Y3Ni7Si2 (space group R-3m) by r2SCAN => number of electrons in occupied 4d states per Y atom 2.3, yttrium 4d band centre (filled states only, Fermi level at zero) -2.58 eV, number of electrons in occupied 3d states per Ni atom 8.8, nickel 3d band centre (filled states only, Fermi level at zero) -2.17 eV, number of electrons in occupied 3p states per Si atom 3.0, silicon 3p band centre (filled states only, Fermi level at zero) -4.37 eV
tetragonal Au4Ge3InSr2 (space group P-4m2, no. 115) by r2SCAN => number of electrons in occupied 5d states per Au atom 9.6, gold 5d band centre (filled states only, Fermi level at zero) -5.03 eV, number of electrons in occupied 5s states per In atom 1.4, indium 5s band centre (filled states only, Fermi level at zero) -5.61 eV, number of electrons in occupied 5p states per In atom 2.3, indium 5p band centre (filled states only, Fermi level at zero) -3.29 eV
Nb3Mo2Ru (space group Cmmm) by r2SCAN => number of electrons in occupied 4d states per Nb atom 4.1, niobium 4d band centre (filled states only, Fermi level at zero) -2.55 eV, number of electrons in occupied 4d states per Mo atom 5.3, molybdenum 4d band centre (filled states only, Fermi level at zero) -2.22 eV, number of electrons in occupied 4d states per Ru atom 7.2, ruthenium 4d band centre (filled states only, Fermi level at zero) -2.97 eV
Tl2Zn(SeO4)2·6H2O (space group P21/c) by r2SCAN => number of electrons in occupied 6s states per Tl atom 2.0, normalized first moment of the occupied Tl 6s projected density of states about the VBM -2.23 eV, number of electrons in occupied 6p states per Tl atom 0.4, normalized first moment of the occupied Tl 6p projected density of states about the VBM -2.35 eV, number of electrons in occupied 3d states per Zn atom 10, normalized first moment of the occupied Zn 3d projected density of states about the VBM -3.49 eV
monoclinic AsLa6Se3Sn2 (space group C2/m, no. 12) by r2SCAN+rVV10 => number of electrons in occupied 4p states per Se atom 4.5, selenium 4p band centre (filled states only, Fermi level at zero) -3.97 eV
orthorhombic BaIn5PdPt (space group Imm2, no. 44) by r2SCAN => number of electrons in occupied 5p states per Ba atom 6.0, barium 5p band centre (filled states only, Fermi level at zero) -13.81 eV, number of electrons in occupied 4d states per Pd atom 9.3, palladium 4d band centre (filled states only, Fermi level at zero) -3.33 eV, number of electrons in occupied 5d states per Pt atom 9.1, platinum 5d band centre (filled states only, Fermi level at zero) -3.37 eV
Ca8N4S (space group F-43m) by r2SCAN => number of electrons in occupied 2p states per N atom 4.9, normalized first moment of the occupied N 2p projected density of states about the VBM -1.87 eV, number of electrons in occupied 3p states per S atom 5.4, normalized first moment of the occupied S 3p projected density of states about the VBM -3.70 eV
tetragonal BaHfSSe2 (space group P4/mmm, no. 123) by r2SCAN+rVV10 => number of electrons in occupied 5p states per Ba atom 6.0, normalized first moment of the occupied Ba 5p projected density of states about the VBM -13.26 eV, number of electrons in occupied 5d states per Hf atom 2.8, number of electrons in occupied 4p states per Se atom 4.9, normalized first moment of the occupied Se 4p projected density of states about the VBM -2.42 eV, number of electrons in occupied 3p states per S atom 4.9
orthorhombic Ga3La2Pd5 (space group Ibam, no. 72) by r2SCAN => number of electrons in occupied 5d states per La atom 1.9, lanthanum 5d band centre (filled states only, Fermi level at zero) -2.60 eV, number of electrons in occupied 4f states per La atom 0.2, lanthanum 4f band centre (filled states only, Fermi level at zero) -2.04 eV, number of electrons in occupied 4d states per Pd atom 9.3, palladium 4d band centre (filled states only, Fermi level at zero) -3.26 eV
orthorhombic La2O4 (space group Immm, no. 71) by r2SCAN => number of electrons in occupied 5d states per La atom 1.1, normalized first moment of the occupied La 5d projected density of states about the VBM -2.39 eV, number of electrons in occupied 4f states per La atom 0.2, normalized first moment of the occupied La 4f projected density of states about the VBM -1.57 eV, number of electrons in occupied 2p states per O atom 4.5, normalized first moment of the occupied O 2p projected density of states about the VBM -2.37 eV
LiTlTeS3 (space group Cmcm) by r2SCAN => number of electrons in occupied 3p states per S atom 4.7, sulfur 3p band centre (filled states only, Fermi level at zero) -2.38 eV
tetragonal AgAs3Ca2Pd4 (space group P-4m2, no. 115) by r2SCAN => number of electrons in occupied 4p states per As atom 3.9, arsenic 4p band centre (filled states only, Fermi level at zero) -3.68 eV
KTP-type AsKO5Sn by r2SCAN => number of electrons in occupied 3p states per K atom 6.0, normalized first moment of the occupied K 3p projected density of states about the VBM -11.31 eV, number of electrons in occupied 5s states per Sn atom 0.7, normalized first moment of the occupied Sn 5s projected density of states about the VBM -6.76 eV, number of electrons in occupied 5p states per Sn atom 0.9, normalized first moment of the occupied Sn 5p projected density of states about the VBM -4.09 eV
tetragonal AlHf2NTi (space group P4/mmm, no. 123) by r2SCAN => number of electrons in occupied 5d states per Hf atom 3.0, hafnium 5d band centre (filled states only, Fermi level at zero) -2.68 eV, number of electrons in occupied 3d states per Ti atom 2.8, titanium 3d band centre (filled states only, Fermi level at zero) -2.04 eV, number of electrons in occupied 3p states per Al atom 2.4, aluminum 3p band centre (filled states only, Fermi level at zero) -2.85 eV
hexagonal CuIn3Pt2Sc3 (space group P-62m, no. 189) by r2SCAN => number of electrons in occupied 5s states per In atom 1.2, indium 5s band centre (filled states only, Fermi level at zero) -6.07 eV, number of electrons in occupied 5p states per In atom 2.5, indium 5p band centre (filled states only, Fermi level at zero) -2.89 eV
trigonal AgCuF6Sn (space group P-31c, no. 163) by r2SCAN => number of electrons in occupied 5p states per Sn atom 0.7, tin 5p band centre (filled states only, Fermi level at zero) -8.00 eV, number of electrons in occupied 2p states per F atom 5.6, fluorine 2p band centre (filled states only, Fermi level at zero) -6.61 eV
Cs3TlMn2Cl8 (space group P-3m1) by r2SCAN+U+rVV10 => number of electrons in occupied 5p states per Cs atom 6.0, normalized first moment of the occupied Cs 5p projected density of states about the VBM -7.15 eV, number of electrons in occupied 6s states per Tl atom 1.9, normalized first moment of the occupied Tl 6s projected density of states about the VBM -3.10 eV, number of electrons in occupied 6p states per Tl atom 0.9, number of electrons in occupied 3d states per Mn atom 5.2
monoclinic Br2CN2Sr2 (space group C2/m, no. 12) by r2SCAN => number of electrons in occupied 2p states per C atom 1.9, normalized first moment of the occupied C 2p projected density of states about the VBM -4.26 eV, number of electrons in occupied 2p states per N atom 4.1, normalized first moment of the occupied N 2p projected density of states about the VBM -2.45 eV, number of electrons in occupied 4p states per Br atom 5.8, normalized first moment of the occupied Br 4p projected density of states about the VBM -1.87 eV
rhombohedral BiFe2O6Y (space group R3, no. 146) by r2SCAN+U => number of electrons in occupied 4d states per Y atom 1.1, normalized first moment of the occupied Y 4d projected density of states about the VBM -3.38 eV, number of electrons in occupied 6s states per Bi atom 1.8, normalized first moment of the occupied Bi 6s projected density of states about the VBM -8.32 eV, number of electrons in occupied 6p states per Bi atom 1.3, normalized first moment of the occupied Bi 6p projected density of states about the VBM -3.91 eV
orthorhombic Ba5Mg2Sr4 (space group Pbam, no. 55) by r2SCAN => number of electrons in occupied 5p states per Ba atom 6.0, barium 5p band centre (filled states only, Fermi level at zero) -14.59 eV
trigonal MnO6PaSc (space group P312, no. 149) by r2SCAN+U => number of electrons in occupied 3d states per Mn atom 4.8, normalized first moment of the occupied Mn 3d projected density of states about the VBM -3.78 eV, number of electrons in occupied 3d states per Sc atom 1.2, normalized first moment of the occupied Sc 3d projected density of states about the VBM -2.68 eV, number of electrons in occupied 6d states per Pa atom 1.5, normalized first moment of the occupied Pa 6d projected density of states about the VBM -3.22 eV
monoclinic Ga7V6 (space group Cm, no. 8) by r2SCAN => number of electrons in occupied 3d states per V atom 4.0, vanadium 3d band centre (filled states only, Fermi level at zero) -1.71 eV, number of electrons in occupied 4s states per Ga atom 1.1, gallium 4s band centre (filled states only, Fermi level at zero) -6.69 eV, number of electrons in occupied 4p states per Ga atom 2.2, gallium 4p band centre (filled states only, Fermi level at zero) -3.84 eV
orthorhombic GeRh8Sb2 (space group Immm, no. 71) by r2SCAN => number of electrons in occupied 5s states per Sb atom 1.5, antimony 5s band centre (filled states only, Fermi level at zero) -10.36 eV, number of electrons in occupied 5p states per Sb atom 3.2, antimony 5p band centre (filled states only, Fermi level at zero) -4.47 eV
orthorhombic CuRhSc2 (space group Pmma, no. 51) by r2SCAN => number of electrons in occupied 3d states per Sc atom 1.9, scandium 3d band centre (filled states only, Fermi level at zero) -2.25 eV, number of electrons in occupied 4d states per Rh atom 8.4, rhodium 4d band centre (filled states only, Fermi level at zero) -2.84 eV, number of electrons in occupied 3d states per Cu atom 9.7, copper 3d band centre (filled states only, Fermi level at zero) -3.35 eV
orthorhombic CaCoO8Te2 (space group Cmmm, no. 65) by r2SCAN+U => number of electrons in occupied 2p states per O atom 5.1, normalized first moment of the occupied O 2p projected density of states about the VBM -3.06 eV
tetragonal CuFe2Ga (space group I4/mmm, no. 139) by r2SCAN => number of electrons in occupied 3d states per Fe atom 6.8, iron 3d band centre (filled states only, Fermi level at zero) -2.71 eV, number of electrons in occupied 3d states per Cu atom 9.7, copper 3d band centre (filled states only, Fermi level at zero) -3.58 eV, number of electrons in occupied 4s states per Ga atom 1.3, gallium 4s band centre (filled states only, Fermi level at zero) -7.41 eV
monoclinic Bi2CoNiO6 (space group P21/c, no. 14) by r2SCAN+U => number of electrons in occupied 6s states per Bi atom 1.7, bismuth 6s band centre (filled states only, Fermi level at zero) -8.67 eV, number of electrons in occupied 6p states per Bi atom 1.2, bismuth 6p band centre (filled states only, Fermi level at zero) -4.50 eV, number of electrons in occupied 3d states per Ni atom 8.2, nickel 3d band centre (filled states only, Fermi level at zero) -3.42 eV
rhombohedral Ca2O6SrW (space group R-3, no. 148) by r2SCAN => number of electrons in occupied 5d states per W atom 3.0, normalized first moment of the occupied W 5d projected density of states about the VBM -3.81 eV, number of electrons in occupied 2p states per O atom 5.1, normalized first moment of the occupied O 2p projected density of states about the VBM -1.69 eV
CmHPo (space group P-6m2) by r2SCAN => number of electrons in occupied 6p states per Po atom 4.3, normalized first moment of the occupied Po 6p projected density of states about the VBM -1.83 eV
rhombohedral Ni5Sn5TaTi4 (space group R3m, no. 160) by r2SCAN => number of electrons in occupied 3d states per Ti atom 2.9, titanium 3d band centre (filled states only, Fermi level at zero) -2.36 eV, number of electrons in occupied 5d states per Ta atom 4.0, tantalum 5d band centre (filled states only, Fermi level at zero) -3.23 eV, number of electrons in occupied 3d states per Ni atom 8.8, nickel 3d band centre (filled states only, Fermi level at zero) -3.06 eV
orthorhombic AlBa2InSe5 (space group Cmc21, no. 36) by r2SCAN+rVV10 => number of electrons in occupied 4p states per Se atom 4.9, normalized first moment of the occupied Se 4p projected density of states about the VBM -1.60 eV
monoclinic SbSc6Se3 (space group P21/m, no. 11) by r2SCAN => number of electrons in occupied 3d states per Sc atom 2.0, scandium 3d band centre (filled states only, Fermi level at zero) -1.97 eV, number of electrons in occupied 5s states per Sb atom 1.5, antimony 5s band centre (filled states only, Fermi level at zero) -10.15 eV, number of electrons in occupied 5p states per Sb atom 3.9, antimony 5p band centre (filled states only, Fermi level at zero) -3.31 eV